Simulation summary

Compound	Space group	System	Functional	Remark	Vacancy trapping energy of interstitial chlorine neglecting zero-point energy (positive when trapping is favorable) [eV]	Energy released when the vacancy captures an interstitial Cl atom (positive if exothermic, with r²SCAN zero-point correction) [eV]
AlOs	Pm3̄m	V_Al–Cl complex, Cl coordinated by 4 Al and 3 Os, one Os displaced from its lattice site onto the Al sublattice	r2SCAN+rVV10 on rescaled r2SCAN geometries	not checked against measurements; the lone vacancy reconstructs, with one Os atom moved from its own site to a site of Al	4.65	4.68
Ta2N	P-31m	Cl trapped at a vacancy of Ta, Cl next to 5 Ta and 4 N	RPBE on rescaled r2SCAN geometries	not checked against measurements; the lowest interstitial has a host atom off its site, which may take a high barrier to reach	4.54	4.56
Al₂Au	Fm3̄m	V_Al–Cl complex, chlorine with 4 Au and 6 Al in its coordination shell	r2SCAN+rVV10 on rescaled r2SCAN geometries	not checked against measurements	2.35	2.35
W	Im3̄m	Cl–vacancy complex, Cl coordinated by 9 W	PBEsol on rescaled r2SCAN geometries	not checked against measurements	7.37	7.42
TiSi₂	Fddd	V_Si–Cl complex, chlorine with 5 Ti and 9 Si in its coordination shell	RPBE on rescaled r2SCAN geometries	not checked against measurements	4.69	4.69